Calculated properties

At the PBE level, the C1 Hf2 N1 Ti2 (010) surface (Cmmm) (d_slab = 15.3 Å) shows a surface formation energy of 2.4 J/m^2.
According to r²SCAN, the (0001) face of tistarite (Ti2O3) (d_slab = 9.3 Å) has a surface formation energy of 1.8 J/m^2.
At the EAM (force field) level, the (100) surface of TaNi3 (Pmmn) (8.5 Å film) shows a surface formation energy of 2.1 J/m^2.
At the revPBE level, the cubic BAs (110) surface (d_slab = 15.2 Å) (remark: doubtful: it includes the strain energy of another functional's geometry) shows a surface formation energy of 1.3 J/m^2.
According to PBEsol, the Al2 Ga2 In1 P5 (11-20) surface (R3m) (d_slab = 7.8 Å) has a surface formation energy of 0.8 J/m^2.
At the PBE level, the (010) surface of NiAl3 (P21/m) (7.2 Å film) (remark: doubtful: it includes the strain energy of another functional's geometry) shows a surface formation energy of 1.3 J/m^2.
At the PBE level, the (11-20) surface of hcp Hf (P63/mmc) (6.4 Å film) shows a surface formation energy of 1.9 J/m^2.
At the PET-OMat-S (machine-learned potential) level, the Cd1 Mg1 S4 Zn2 (010) surface (Cm) (d_slab = 7.8 Å) shows a surface formation energy of 0.4 J/m^2.
At the MACE-MPA-0 (machine-learned potential) level, the Fe1 H8 Mg2 Sr1 (10-10) surface (P-3m1) (d_slab = 11.7 Å) shows a surface formation energy of 0.6 J/m^2.
At the AM05 level, the As2 Ga3 Sb1 (010) surface (Imm2) (d_slab = 12.5 Å) (remark: doubtful: it includes the strain energy of another functional's geometry) shows a surface formation energy of 0.6 J/m^2.
According to PET-OMat-S (machine-learned potential), the (100) surface of Cd2ZnTe3 (I-4m2) (4.5 Å film) has a surface formation energy of 0.2 J/m^2.
At the PBEsol level, the Cu1 In1 S1 Se1 (010) surface (Cc) (d_slab = 8.0 Å) shows a surface formation energy of 0.4 J/m^2.